{"formula": "the aqueous oxidation of the Ge-Si bond of GeH(OH)2-SiH3 (a cluster model of SiGe) by H2SO5", "case": "3 further explicit waters, etchant at 1 mol/L, its parts already together, multistep oxidation", "xc": "ωB97M-V/SMD//B3LYP-D4", "remark": "this method missed its lab check; ωB97M-V's barriers for Ge and SiGe are far above those from measured etch rates", "free energy of activation ΔG_act (25 °C, max. rise from reactants or any prior minimum) [kJ/mol]": 77.5, "base-10 logarithm of the per-bond Eyring rate in s⁻¹ at 25 °C and a pre-associated etchant concentration of 1 mol L⁻¹": -0.8}
{"formula": "scission of the Si-N bond of Si(NH₂)₂(OH)-NH₂ (a Si3N4 model cluster) by H₂PO₄⁻ in aqueous solution", "case": "microsolvated by 3 extra waters, 1 mol/L etchant, associative route", "xc": "PBE0-D3(BJ)/SMD//B3LYP-D4", "remark": "this method missed its lab check; ωB97M-V's Si-N barriers are far below those from measured etch rates", "free energy of activation ΔG_act (25 °C, max. rise from reactants or any prior minimum) [kJ/mol]": 25.4, "log10 of the Eyring rate constant per bond (s⁻¹) at 25 °C and 1 M etchant": 8.4}
{"formula": "the aqueous cleavage of the Si-C bond of SiF3-CH=CH2 (a cluster model of a low-k film, as made or after a plasma) by HF", "case": "3 further explicit waters, etchant at 1 mol/L, associative path", "xc": "r2SCAN-D4/SMD//B3LYP-D4", "remark": "this method missed its lab check", "free energy of activation ΔG_act (25 °C, max. rise from reactants or any prior minimum) [kJ/mol]": 86.1, "log10 of the Eyring rate constant per bond (s⁻¹) at 25 °C and 1 M etchant": -2.3}
{"formula": "F⁻-induced rupture of the Si–Si bond in the model silicon cluster SiH₂(OH)-SiH₃ in water with NH₄⁺ present", "case": "associative reaction path, 1 M etchant as a preformed complex, 3 added explicit waters", "xc": "ωB97M-V/C-PCM//B3LYP-D4", "remark": "this method missed its lab check", "free energy of activation ΔG_act (25 °C, max. rise from reactants or any prior minimum) [kJ/mol]": 53.3, "base-10 logarithm of the per-bond Eyring rate in s⁻¹ at 25 °C and a pre-associated etchant concentration of 1 mol L⁻¹": 3.5}